Within rev-vdW-DF2, CH2OH adsorbed on Ir(111) precovered with 1.9 hfac per nm² (1.61 nm² cell, hfac: hexafluoroacetylacetonate) (remark: this method missed its lab check on clean surfaces; the clean surface's cell may differ in width) is found to have a change in adsorption energy relative to the clean surface (positive = weaker binding) of 0.02 eV. MoO2Cl2 adsorbed on Mo(321) precovered with 5.4 Si per nm² (1.11 nm² cell) was studied in r2SCAN+rVV10//rev-vdW-DF2 (remark: the same calculation in rev-vdW-DF2 missed its lab check on clean surfaces; it may split as it lands; an adsorbed state may be short-lived), where its change in adsorption energy relative to the clean surface (positive = weaker binding) equals 2.46 eV. Within RPBE//rev-vdW-DF2, (CH3)3CNH2 adsorbed on Ru(0001) precovered with 3.1 Me-amd per nm² (1.59 nm² cell, Me-amd: N,N'-dimethylacetamidinate) (remark: the same calculation in rev-vdW-DF2 missed its lab check on clean surfaces; the clean surface's cell may differ in width; it binds differently on the clean surface) is found to have a change in adsorption energy relative to the clean surface (positive = weaker binding) of 0.47 eV. Within RPBE//rev-vdW-DF2, Rh(CH2CHCH2)3 adsorbed on Rh(111) with a precoverage of 1.9 CH2CHCH2 nm⁻² (periodic surface cell of 1.57 square nanometres) (remark: the same calculation in rev-vdW-DF2 missed its lab check on clean surfaces; it may split as it lands) is found to have a change in adsorption energy relative to the clean surface (positive = weaker binding) of 0.61 eV.